Calculated properties

Crystal  Symmetry  Case  Method  Remark  Result
KMnBiCl₆ (potassium manganese bismuth chloride)  P312  ferromagnetic (101̄0) sheets with alternating magnetization  BEEF-vdW  -  net magnetization 0.0 μB/atom
intermetallic La₃LuIn₄  P4/mmm  -  HSE06  doubtful: it includes the strain energy of another functional's geometry  enthalpy of formation -0.6 eV per atom